reaction Ru(CH3)Cp(CO)2* + O* → Ru(CH2)Cp(CO)2* + OH* on Ru(0001) precovered with 10.1 O per nm², surface cell area 1.59 nm²
functional: harmonic transition-state theory on r²SCAN+rVV10//rev-vdW-DF2
remark: the same calculation in rev-vdW-DF2 missed its lab check on clean surfaces' barriers; the barrier may be too high, as the path starts above the reactants' lowest state; may be too fast, as any rise to the separated fragments isn't counted
log10 k_fwd (s⁻¹ per site, unit coverages) at 200 °C: -7.0
log10 k_fwd (s⁻¹ per site, unit coverages) at 300 °C: -3.1
log10 k_fwd (s⁻¹ per site, unit coverages) at 400 °C: -0.4

P-4m2 GaAlAs2 with 3.4×10²⁰ Mg atoms/cm³ occupying 3.12% of the Ga positions, periodically doped ordered alloy, neutral impurities, r2SCAN cell parameters from before doping, excluding SOC
functional: LAK on r²SCAN geometries
remark: not checked against measurements
energy of the Γ valley above the CBM (undoped): 0.144 eV
Δ(E_Γ − E_c) of the Γ conduction valley on doping: -0.002 eV
energy of the conduction valley at 0.94 along Γ→M above the CBM, undoped host: 0.248 eV
doping-induced change in the energy of the electron valley at 0.94 along the Γ→M line above the conduction band edge: -0.013 eV